Ge2SiC [P3m1, trigonal], (11-20) face, 8.7 Å film by DFT-r2SCAN => ionization potential 4.6 eV
rubidium gold sulfide RbAuS, slab cut parallel to the (100) plane, about 10 Å thick by DFT-PBE => ionization potential 4.1 eV